DFT results

formula; space group; system; method; calculated bandgap energy [eV]
In2Al2PAs3; P-4m2; biaxially strained by +1% in the (110) plane; r2SCAN; 1.25